Calculated properties

1. HfMgTeO₆(2 1 0) slab (P4₂nm): r2SCAN (remark: may be polar) γ_surf 1.7 J/m2
2. Bi12WMo3Te2O36 (P1): r2SCAN density 8.61 g cm⁻³, energy relative to the most stable decomposition products 16 meV/atom, cohesive energy (E_coh) 4.53 eV atom⁻¹